Computed values

Fe₁₃Co₃ [P4/mmm] was studied in r2SCAN, where its mass per unit volume equals 8.15 g/cm³, its signed distance to the hull of all other phases (positive above) equals 7 meV/atom, its atomization energy per atom equals 4.77 eV per atom and its DOS at the Fermi level equals 0.45 per eV per atom.
Within r2SCAN, Sr2AuN [Cmcm] is found to have a mass per unit volume of 6.83 g/cm³, a signed distance to the hull of all other phases (positive above) of 1 meV/atom, an atomization energy per atom of 3.69 eV per atom and a DOS at the Fermi level of 0.08 per eV per atom.
BaCuScTe₃ [Cmcm] was studied in r2SCAN, where its mass per unit volume equals 5.88 g/cm³, its signed distance to the hull of all other phases (positive above) equals -23 meV/atom and its atomization energy per atom equals 4.16 eV per atom.
NaAgGa₂O₄ [I4̄] was studied in r2SCAN, where its mass per unit volume equals 5.24 g/cm³, its signed distance to the hull of all other phases (positive above) equals 49 meV/atom and its atomization energy per atom equals 4.32 eV per atom.
Within r2SCAN, Sc5ZrC4 [C2/m] is found to have a mass per unit volume of 3.85 g/cm³, a signed distance to the hull of all other phases (positive above) of 20 meV/atom, an atomization energy per atom of 6.29 eV per atom and a DOS at the Fermi level of 0.21 per eV per atom.
K₃BAs₂ [C2/c] was studied in rev-vdW-DF2, where its mass per unit volume equals 2.52 g/cm³ and its signed distance to the hull of all other phases (positive above) equals 8 meV/atom. Experimentally, it has a density of 2.468 g/cm³ (monoclinic, calculated from X-ray cell).
β-Mn-type Mo₃Al₂C was studied in r2SCAN, where its mass per unit volume equals 7.31 g/cm³, its signed distance to the hull of all other phases (positive above) equals 60 meV/atom, its atomization energy per atom equals 5.48 eV per atom and its DOS at the Fermi level equals 0.61 per eV per atom.
Within r2SCAN, La₃Zn₄Ga₄ [Immm] is found to have a mass per unit volume of 6.61 g/cm³, a signed distance to the hull of all other phases (positive above) of 18 meV/atom, an atomization energy per atom of 3.24 eV per atom and a DOS at the Fermi level of 0.52 per eV per atom.
Within r2SCAN+rVV10, Ca₃AlAs₃ [Pnma] is found to have a mass per unit volume of 3.63 g/cm³, a signed distance to the hull of all other phases (positive above) of -28 meV/atom and an atomization energy per atom of 4.07 eV per atom.
SrB₂S₄ [P2₁/c] was studied in r2SCAN, where its mass per unit volume equals 2.97 g/cm³, its signed distance to the hull of all other phases (positive above) equals -18 meV/atom and its atomization energy per atom equals 4.81 eV per atom.
K₃I₂Br [P3̄m1] was studied in r2SCAN, where its mass per unit volume equals 3.00 g/cm³, its signed distance to the hull of all other phases (positive above) equals 6 meV/atom and its atomization energy per atom equals 2.86 eV per atom.
cubic antiperovskite Mg₃AsN was studied in r2SCAN, where its mass per unit volume equals 3.62 g/cm³, its signed distance to the hull of all other phases (positive above) equals -35 meV/atom and its atomization energy per atom equals 3.45 eV per atom.
K2NiF4-type dicalcium silicate [I4/mmm] was studied in r2SCAN, where its mass per unit volume equals 3.87 g/cm³, its signed distance to the hull of all other phases (positive above) equals 157 meV/atom and its atomization energy per atom equals 6.04 eV per atom. Experimentally, Ca2SiO4 (belite) has a density of 3.28 g/cm³.
rubidium magnesium phosphate [Pna2₁] was studied in r2SCAN, where its mass per unit volume equals 3.06 g/cm³, its signed distance to the hull of all other phases (positive above) equals -33 meV/atom and its atomization energy per atom equals 5.17 eV per atom.
Within r2SCAN, Li₂Ti₃O₆ [Fddd] is found to have a mass per unit volume of 4.05 g/cm³, a signed distance to the hull of all other phases (positive above) of 26 meV/atom, an atomization energy per atom of 6.11 eV per atom and a DOS at the Fermi level of 0.29 per eV per atom.
LiLa₃Al₂ [P3̄m1] was studied in r2SCAN, where its mass per unit volume equals 4.69 g/cm³, its signed distance to the hull of all other phases (positive above) equals 47 meV/atom, its atomization energy per atom equals 3.70 eV per atom and its DOS at the Fermi level equals 0.90 per eV per atom.
Within r2SCAN, SrCu₂Ga [R3̄m] is found to have a mass per unit volume of 5.70 g/cm³, a signed distance to the hull of all other phases (positive above) of -19 meV/atom, an atomization energy per atom of 3.38 eV per atom and a DOS at the Fermi level of 0.45 per eV per atom.
Within r2SCAN, YAuIn₂ [Cmcm] is found to have a mass per unit volume of 9.35 g/cm³, a signed distance to the hull of all other phases (positive above) of 47 meV/atom, an atomization energy per atom of 3.72 eV per atom and a DOS at the Fermi level of 0.40 per eV per atom.
Within r2SCAN+D4, alpha-Zn2V2O7 [C2/c] is found to have a mass per unit volume of 4.02 g/cm³ and a signed distance to the hull of all other phases (positive above) of -9 meV/atom.
rhombohedral antimony [R3̄m] was studied in r2SCAN+D4, where its mass per unit volume equals 6.56 g/cm³, its signed distance to the hull of all other phases (positive above) equals 3 meV/atom and its DOS at the Fermi level equals 0.07 per eV per atom. Measurements on Sb (R-3m) find a density of 6.62 g/cm³ (trigonal, 293 K).
V₅Al₂C₃ [R3̄m] was studied in r2SCAN, where its mass per unit volume equals 5.09 g/cm³, its signed distance to the hull of all other phases (positive above) equals 3 meV/atom, its atomization energy per atom equals 5.93 eV per atom and its DOS at the Fermi level equals 0.50 per eV per atom.
ScHfRh₂ [I4/mmm] was studied in r2SCAN, where its mass per unit volume equals 10.54 g/cm³, its signed distance to the hull of all other phases (positive above) equals 22 meV/atom, its atomization energy per atom equals 6.31 eV per atom and its DOS at the Fermi level equals 0.69 per eV per atom.
Th3Ru2Al4 [P-62m] was studied in r2SCAN, where its mass per unit volume equals 8.79 g/cm³, its signed distance to the hull of all other phases (positive above) equals 95 meV/atom, its atomization energy per atom equals 5.50 eV per atom and its DOS at the Fermi level equals 0.52 per eV per atom.
Within r2SCAN, scandium metaphosphate [Cc] is found to have a mass per unit volume of 2.70 g/cm³, a signed distance to the hull of all other phases (positive above) of 8 meV/atom and an atomization energy per atom of 5.74 eV per atom. In experiments on ScP3O9 (I-43d), the density is 2.48 g/cm³.
ordered BeGeSb₁.₅P₀.₅ [C2] was studied in r2SCAN+rVV10, where its mass per unit volume equals 5.06 g/cm³, its signed distance to the hull of all other phases (positive above) equals 60 meV/atom and its atomization energy per atom equals 3.52 eV per atom.
Zn₂Al₄Si₅O₁₈ [Cccm] was studied in r2SCAN, where its mass per unit volume equals 2.83 g/cm³, its signed distance to the hull of all other phases (positive above) equals 44 meV/atom and its atomization energy per atom equals 6.08 eV per atom.
indium [I4/mmm] was studied in PBEsol, where its mass per unit volume equals 7.45 g/cm³, its signed distance to the hull of all other phases (positive above) equals 0 meV/atom and its DOS at the Fermi level equals 0.42 per eV per atom. Experimentally, it has a density of 7.31 g/cm³ (A6, 298 K).
Within r2SCAN, Ba₃GeO [Pnma] is found to have a mass per unit volume of 5.35 g/cm³, a signed distance to the hull of all other phases (positive above) of -29 meV/atom and an atomization energy per atom of 4.08 eV per atom.
Within r2SCAN+rVV10, La₃CoZn [C2/m] is found to have a mass per unit volume of 6.90 g/cm³, a signed distance to the hull of all other phases (positive above) of 56 meV/atom, an atomization energy per atom of 3.98 eV per atom and a DOS at the Fermi level of 0.67 per eV per atom.
Within r2SCAN+U, Gd₂W₄O₁₅ [P2₁/c] is found to have a mass per unit volume of 6.24 g/cm³ and a signed distance to the hull of all other phases (positive above) of 28 meV/atom.
Ta3Nb2 [I4/mmm] was studied in r2SCAN, where its mass per unit volume equals 13.43 g/cm³, its signed distance to the hull of all other phases (positive above) equals 9 meV/atom, its atomization energy per atom equals 7.34 eV per atom and its DOS at the Fermi level equals 1.33 per eV per atom.
K3Ag3P2 [R-3m] was studied in r2SCAN+rVV10, where its mass per unit volume equals 4.06 g/cm³, its signed distance to the hull of all other phases (positive above) equals -29 meV/atom and its atomization energy per atom equals 2.81 eV per atom.